We ran r2SCAN on HSE06 geometries on a magnesium-for-hafnium substitution (Mg_Hf) in polar orthorhombic hafnium oxide (Pca2₁) (charge -1, spin 1/2, about C1 symmetry, nucleus: O with 3 Hf at 2.05 to 2.15 Å, 2.76 Å from the atom with the most spin) (remark: this charge is never the stable one; the electron may be partly the host's own) and found that its electric quadrupole interaction constant eQV_zz/h of O-17 is 2.26 MHz and its Voronoi spin population of the atom is 0.026 electrons.
We ran PBEsol ΔSCF on r2SCAN+rVV10 geometries on a surface Ru atom (bonded to H and 9 Ru; level with the adsorbate-free surface's top heavy atom; one of 2 alike) beside intact adsorbed Ta(NtBu)(NEt2)3 on bare (0001)-oriented ruthenium surface (θ = 0.63 nm⁻²) (remark: its lab check passed, but had no case like this) and found that its binding energy of the Ru 3d5/2 photoemission line (zero at the Fermi level, calibrated using one measured line) is 279.69 eV and its Ru 3d5/2 binding energy shift relative to the substrate peak is -0.30 eV.
When O interstitial near the Ge(001) interface with Al₂O₃ (1.5 Å into the Ge from interface 2, the lower (001) face of Ge against Al2O3, bonded to 2 Ge at charge 0, bonded to 1 Al + 2 Ge at charge -2) is calculated with HSE06 (remark: one site in one model; one charge is only metastable; not converged with the cell's size; this method missed its lab check), the 0/-1 trap level above the germanium valence band edge is 1.24 eV, the (0/-1) charge transition level below the CBM of Ge is -0.58 eV, the thermodynamic charge-state transition energy (0/-1) measured from the valence band top of amorphous Al₂O₃ is 3.50 eV, the EC − Et (0/-1, a-Al₂O₃) is 1.94 eV, the 0/-2 trap level above the germanium valence band edge is 0.90 eV and the (0/-2) charge transition level below the CBM of Ge is -0.24 eV.
We ran CCSD(T)//ωB97X-D3(BJ) on the gas-phase dissociative electron attachment e⁻ + ZrCl2(OMe)2 → ZrCl(OMe)2 + Cl⁻ (remark: not checked against measurements) and found that its thermochemical threshold at 0 K is 1.57 eV.
When an O atom (neighbours Ga at 1.78 Å (which has 4 O), Ga at 1.79 Å (4 O); 2.94 Å from the defect) at interstitial H (charge -1; as H on metal; nearest metals Ga at 1.5 Å, Ga at 2.7 Å, Ga at 2.8 Å, Ga at 3.2 Å and Zn at 3.3 Å) in InGaZnO₄ in a low-density amorphous state at 5.53 g/cm³ is calculated with HSE06 ΔSCF on r2SCAN geometries (remark: not checked against measurements; a learned potential made the glass; usually not the lowest form at this charge; includes a lasting rearrangement of the glass; without the cell's charged background, about 0.2 eV higher per unit of positive charge), the ΔBE(O 1s) relative to the O mean in the defect-free film is -0.87 eV.
When a Zn atom (with a share of the trapped electrons; neighbours O at 1.92, 2.00 and 2.02 Å; nearest metal Zn at 2.41 Å; 1.82 Å from the defect) at an O vacancy with one H 3.7 Å away (charge -1; as H on metal; the missing O was bonded to 1 In and 2 Zn; the metals nearest to the vacant site are Zn at 1.7 Å, In at 1.8 Å, Zn at 1.8 Å, Zn at 3.0 Å and In at 3.4 Å) in amorphous In-Zn oxide (In:Zn = 2:1) is calculated with HSE06 on r2SCAN geometries (remark: such values missed their lab check; a learned potential made the glass; it may ionize in a larger cell; metals trap two of the electrons, and in HSE06 such forms are almost never as stable as charge +1), the ⁶⁷Zn C_Q is -10.3 MHz and the quadrupolar asymmetry parameter ηQ is 0.82.
We ran r2SCAN ΔSCF on r2SCAN+rVV10 geometries on a C atom (in a molecule with no bond to the surface; bonded to 2 H and 2 C; one of 2 alike) of intact adsorbed Ru(EtCp)2 on hydroxylated α-Al₂O₃(0001) surface with 15.3 bridging OH groups per nm² (θ = 0.73 nm⁻²) (remark: not checked against measurements) and found that its core-level C 1s binding-energy shift (relative to C bonded to 2 H and 2 C in gaseous Ru(EtCp)2) is -0.74 eV, its initial-state part of the C 1s shift (relative to C bonded to 2 H and 2 C in gaseous Ru(EtCp)2) is -0.14 eV and its final-state (screening) part of the C 1s shift (relative to C bonded to 2 H and 2 C in gaseous Ru(EtCp)2) is -0.60 eV.
When the aqueous Si-Si bond oxidation reaction Si(SiH₃)(OH)₂-SiH₃ + H₂O₂ (cluster model of silicon) (6 additional explicit water molecules, 1 M etchant, stepwise oxidation) is calculated with ωB97M-V/SMD//B3LYP-D4 (remark: this method missed its lab check; in ωB97M-V/SMD it lies below a neighboring minimum, so is no barrier from that side), the G(TS1) − G(separated reactants) for Si–O bond formation with H transfer at 25 °C is 65.0 kJ mol⁻¹.
We ran HSE06 on a hydrogen–aluminum defect pair (Hᵢ–Al_Zr) in baddeleyite (zirconia) (charge +1, spin 1/2, about C1 symmetry, nucleus: O with 3 Zr at 2.05 to 2.17 Å, 2.67 Å from the atom with the most spin) (remark: a lower, rearranged state exists) and found that its integrated p spin density inside the atomic PAW sphere is 0.054 electrons.
When a manganese-for-aluminum substitution (Mn_Al) in AlGa₃P₄ (P-43m) (chemically ordered alloy) is calculated with r2SCAN, the Bader charge of the Mn atom in charge state +1 is 0.98 e, the Bader charge of the Mn atom in charge state 0 is 1.01 e and the Bader charge of the Mn atom in charge state -1 is 1.00 e.
When the ligand transfer F* + TiCl4 → Cl* + TiFCl3, which hands Cl to a top Al atom (originally bonded to 5 F) on amorphous AlF₃ (lateral cell area of 1.39 nm²) is calculated with rev-vdW-DF2//r2SCAN+rVV10 (remark: r2SCAN+rVV10 missed its lab check on barriers; a lower path may exist; one site of one small amorphous model; the barrier may be largely the molecule's release from another site), the intrinsic activation energy (relative to the adsorbed reactant) is 0.71 eV, the transition state energy with respect to the separated reactants is 0.06 eV, the reverse barrier height referenced to the adsorbed products is 0.69 eV and the overall barrier including desorption (largest rise from any state to a later one) is 0.77 eV.
We ran HSE06 on a silicon–silver defect pair (Si_Zn–Ag_Zn) in wurtzite zinc oxide (charge +2, spin 1/2, about C1 symmetry, nucleus: O with 3 Zn at 1.95 to 2.00 Å and 1 Ag at 2.13 Å, 2.13 Å from the atom with the most spin) and found that its smallest-magnitude principal value of the ¹⁷O hyperfine tensor is -10.4 MHz, its principal component of A(¹⁷O) with the second-largest magnitude is -10.6 MHz, its largest-magnitude principal value of the ¹⁷O hyperfine tensor is -132 MHz and its core correction A1c to the ¹⁷O Fermi-contact hyperfine coupling is 35.0 MHz.